Simulation summary

## orthorhombic Al1 O5 Sc1 Ti1 (space group Cmc21, orthorhombic), O-site S (site 4 of 5), 1 in every 30 substituted
vdW-DF2 results
remark: doubtful: it includes the strain energy of another functional's geometry
substitution energy: 3.79 eV

## Ti3Cu4 (space group I4/mmm), Bi substituting for Ti (10-fold site), 1 in 15
optPBE-vdW results
remark: doubtful: it includes the strain energy of another functional's geometry
substitution energy: 1.58 eV

## TiNb2C2 (space group C2/c), Si substituting for C, 1 in 12
GGA-PBEsol results
substitution energy: 3.24 eV

## AlPO4 (space group Cmcm), Ge substituting for P, 1 in 8
r2SCAN+D3(BJ)-ATM results
substitution energy: 5.14 eV

## trigonal As3 Ga4 In2 Sb3 (space group P31m, trigonal), In-site Cd, 1 in every 6 substituted
r²SCAN results
substitution energy: 0.51 eV

## tetragonal ordered Sn0.5Ge0.5 (space group P-4m2, tetragonal), Ge-site As (next to 2 Ge and 2 Sn), 1 in every 16 substituted
r²SCAN results
remark: doubtful
substitution energy: 0.11 eV

## monoclinic Mg1 O2 V1 (space group C2/m, monoclinic), Mg-site Y, 1 in every 8 substituted
HSE results
remark: doubtful: it includes the strain energy of another functional's geometry
substitution energy: 1.75 eV

## tetragonal Al2 Mg1 Se4 (space group P-42m, tetragonal), Se-site S, 1 in every 16 substituted
r²SCAN results
substitution energy: -0.40 eV

## hexagonal Bi2 Ge3 O9 (space group P63/m, hexagonal), Ge-site Ru, 1 in every 6 substituted
r2SCAN+rVV10 results
substitution energy: 3.68 eV

## orthorhombic Ge1 N1 Ta3 (space group Cmcm, orthorhombic), Ge-site Bi, 1 in every 6 substituted
MACE-MPA-0 (machine-learned potential) results
substitution energy: 2.82 eV

## low-temperature monoclinic BiPO4, P-site As, 1 in every 4 substituted
r2SCAN+rVV10 results
substitution energy: 4.05 eV

## tetragonal PdS, S-site N, 1 in every 16 substituted
r²SCAN results
remark: doubtful
substitution energy: 3.56 eV

## orthorhombic Au1 O1 Se1 Y1 (space group Cmme, orthorhombic), O-site N, 1 in every 8 substituted
GGA-PBEsol results
substitution energy: 4.35 eV

## Bi2 I2 S1 Te1, I-site Br (site 2 of 2) in a sheet, 1 in every 12 substituted
HSE results
remark: doubtful: it includes the strain energy of another functional's geometry
substitution energy: -0.30 eV

## tetragonal Au1 Mg1 Sc2 (space group P4/mmm, tetragonal), Mg-site Ag, 1 in every 8 substituted
r2SCAN+rVV10 results
substitution energy: -0.38 eV

## orthorhombic Ag1 Br1 Hg1 S1 (space group Pmma, orthorhombic), S-site Te, 1 in every 8 substituted
optB88-vdW results
remark: doubtful: it includes the strain energy of another functional's geometry
substitution energy: 0.34 eV

## monoclinic Ca2 Mg1 O6 Ru1 (space group C2/m, monoclinic), Mg-site Sr, 1 in every 4 substituted
r2SCAN+rVV10 results
remark: doubtful: it includes the strain energy of another functional's geometry
substitution energy: 1.64 eV

## hexagonal GaTe (space group P63/mmc), Cl substituting for Ga, 1 in 16
MACE-MPA-0 (machine-learned potential) results
remark: doubtful: it includes the strain energy of another functional's geometry
substitution energy: 0.54 eV

## monoclinic Hf3 Pt1 S8 (space group C2/m, monoclinic), S-site As (site 3 of 4), 1 in every 24 substituted
DFT-LDA results
remark: doubtful: it includes the strain energy of another functional's geometry
substitution energy: 2.29 eV

## Nb4SnC2P (space group P-6m2), In substituting for Sn, 1 in 4
r²SCAN results
substitution energy: -0.16 eV

## tetragonal Ca1 Hf1 Ir1 (space group P4/nmm, tetragonal), Hf-site Ta, 1 in every 8 substituted
GGA-PBEsol results
substitution energy: 0.62 eV

## rhombohedral BiAlO3, Bi-site Rh, 1 in every 8 substituted
r²SCAN results
substitution energy: 2.68 eV

## orthorhombic Cu1 O3 Y1 (space group Pnma, orthorhombic), Y-site Hf, 1 in every 8 substituted
r²SCAN results
remark: doubtful
substitution energy: -1.05 eV

## orthorhombic Al1 Cu4 Ge3 Y2 (space group C222, orthorhombic), Ge-site Zn (5-fold site), 1 in every 9 substituted
r²SCAN results
substitution energy: 0.97 eV

## tetragonal Hf1 Ni2 Si2 (space group I4/mmm, tetragonal), Ni-site Ga, 1 in every 10 substituted
r2SCAN+rVV10 results
substitution energy: 1.54 eV

## cubic Al1 Au2 Zr1 (space group Fm-3m, cubic), Zr-site Nb, 1 in every 8 substituted
GGA-PBEsol results
substitution energy: 1.91 eV

## tetragonal B2 Ta3 (space group P4/mbm, tetragonal), Ta-site Fe (12-fold site), 1 in every 18 substituted
HSE results
substitution energy: 0.83 eV

## MgZr3N (space group Cmcm), Ta substituting for Zr (15-fold site), 1 in 18
PET-MAD-S 1.6 (machine-learned potential) results
substitution energy: 0.78 eV

## Sc3Si2 (space group P4/mbm), Ni substituting for Si, 1 in 12
HSE results
substitution energy: 0.95 eV

## hexagonal Au1 Hf1 In1 (space group P-6m2, hexagonal), Au-site Ni, 1 in every 12 substituted
r2SCAN+rVV10 results
remark: doubtful: the cells may differ in a second way, such as a distortion that only some of them made, so their differences needn't come from the stated change
substitution energy: 0.38 eV

## chalcopyrite ZnSnAs2, Zn-site Te, 1 in every 8 substituted
HSE results
remark: doubtful
substitution energy: 4.03 eV

## BaCuGe3 (space group I4mm), K substituting for Ba, 1 in 5
PBEsol+D3(BJ) results
remark: doubtful: it includes the strain energy of another functional's geometry
substitution energy: 1.55 eV